DFT results

amorphous oxide with a metal composition of In:Ga:Zn = 3:1:1, O atom (neighbours In at 2.09 Å (which has 6 O), In at 2.14 Å (6 O), In at 2.18 Å (6 O), In at 2.48 Å (5 O)), defect-free, quenched sample 4, 1 eV broadening, energy scale calibrated to ZnO's measured peak by LAK with a full core hole on r2SCAN geometries (remark: not checked against measurements; a learned potential made the glass) => X-ray absorption cross-section σ at O K-edge peak 1 of 2 0.81 Mb, cross section at the 2nd of 2 maxima in the O K-edge NEXAFS 0.83 Mb
TaTe4 (No. 124), r2SCAN structure by GGA-PBEsol (remark: without dispersion, so weakly bound layers or chains may lie too far apart) => Sharvin conductance per unit area through the (001) plane 0.252 ×10¹⁵ S/m², Sharvin conductance per unit area through the (100) plane 0.121 ×10¹⁵ S/m², Sharvin conductance per unit area through the (110) plane 0.121 ×10¹⁵ S/m², Sharvin conductance per unit area through the (101) plane 0.204 ×10¹⁵ S/m², Sharvin conductance per unit area through the (111) plane 0.180 ×10¹⁵ S/m²
α-quartz SiO2(0001) with 9.7 geminal silanols per nm², band of the O-H stretch of hydrogen-bonded OH bonded to Si (the lower in wavenumber of 2 such; 7 modes per cell), 1.4 nm² cell by rev-vdW-DF2 => mean bond length ⟨r⟩ of the stretching bonds 0.992 Å
bare (0001) face of ruthenium, (1,3-cyclohexadiene)(p-cymene)ruthenium adsorbed on a full inhibitor layer of acetylacetone (enol) (bound by Hacac → C5H7O2* + ½ H2; 2.5 per nm²), 1.57 nm² cell, gas at 10 Pa by transition-state theory on r2SCAN+rVV10 (remark: not checked against measurements; with estimated vibrations) => log10 of the equilibrium fractional coverage by the intact molecule at 250 °C, ignoring reactions -5.8
hydroxylated m-HfO2(001) slab with 7.6 bridge-bonded OH per nm² of surface, Hf atom (in C6H17HfN2O; bonded to 2 N and O, and to 3 O of the surface) of the adsorbed product of the step O-Hf(NEtMe)3* + H2O → O-Hf(NEtMe)2(OH)* + HNEtMe (earlier: Hf(NEtMe)4 binds at O-H and loses NEtMe as HNEtMe), coverage 0.95 per nm² by r2SCAN on r2SCAN+rVV10 geometries (remark: the product may have lower forms) => ground-state partial charge on Hf from Bader analysis 2.55 e, QTAIM charge of Hf in the presence of the core hole, including the hole's charge 2.61 e, adsorbate's uptake of Bader electrons in response to core ionisation (overstates the charge transfer) 0.31
one Cu atom on free-standing monolayer 1H-WS2 with O in place of one S of the upper face, where it lands from above by r2SCAN+rVV10 => Bader charge on the Cu atom 0.39 e, Hirshfeld moment on Cu 0.41 μB, total spin magnetic moment 1 μB, shortest Cu–O interatomic distance 2.15 Å, shortest Cu–S interatomic distance 2.28 Å, shortest Cu–W interatomic distance 2.76 Å
intermediate in the aqueous cleavage of the Si-O bond of Si(CH3)(OH)2-OSi(OH)3 (a cluster model of a low-k organosilicate) by OH⁻, 3 further explicit waters, etchant at 1 mol/L, associative path; at this point: adduct by ωB97M-V/SMD//B3LYP-D4 => Wiberg bond order (WBO) of the silicon–oxygen bond to the leaving group 0.48, partial charge on the central Si from IAO population analysis 1.78 e, IAO charge q(O) of the leaving atom -1.02 e
gaseous VO2Cl⁺, doublet, cation of: chlorodioxovanadium by ωB97X-D3(BJ) => minimum center–ligand bond length r(V–O) 1.532 Å, longest center-to-ligand V–O distance 1.684 Å, V-Cl internuclear distance 2.071 Å, minimum bond angle θ(Cl–V–O) 111 degrees, maximum bond angle θ(Cl-V-O) 112 degrees, bond angle ∠(O–V–O) 100 degrees
zb-ZnO:Mg with Mg on 41.7% of cation sites, stress-free, one quasi-random Zn28Mg20O48 cell by HSE06 on r2SCAN+rVV10 geometries (remark: not checked against measurements) => total energy relative to the wurtzite structure 36.5 meV per formula unit
an isolated pair of neutral Hg and Tl atoms, lowest electronic state found, the interaction energy over the bare nuclei's repulsion by scalar-relativistic r2SCAN (remark: not checked against measurements; lacks spin-orbit coupling, which matters here) => screening function at r = 2 Å 0.000122, screening function at r = 2.2 Å 4.99e-05, screening function at r = 2.4 Å 1.53e-05, screening function at r = 2.6 Å -6.22e-07, screening function at r = 2.8 Å -7.21e-06
the gas-phase dissociation ZrF3(NMe2)⁺ → ZrF2(NMe2)⁺ + F by ωB97M-V//ωB97X-D3(BJ) (remark: not checked against measurements) => 0 K dissociation energy 4.87 eV
amorphous In-Ga-Zn oxide (In:Ga:Zn = 1:1:2), O atom (bonded to 3 In; 2.89 Å from the defect) at an O vacancy holding one H (charge +1; as H on metal; the missing O was bonded to 3 In and 1 Zn; nearest metals Zn at 1.9 Å, In at 2.2 Å, In at 2.3 Å, In at 2.7 Å and Zn at 3.6 Å) by r²SCAN (remark: such values missed their lab check; a learned potential made the glass; includes a lasting rearrangement of the glass) => oxygen-17 quadrupolar coupling C_Q 1.87 MHz, asymmetry parameter η of the electric field gradient tensor 0.76